With PW91, we obtain for In₄GaAsPSb₃ (Cm, monoclinic) (remark: doubtful: it includes the strain energy of another functional's geometry) an enthalpy of mixing ΔH_mix from the Cm end members In₄GaAs₂Sb₃ and In₄GaP₂Sb₃ of 0.799 meV/atom.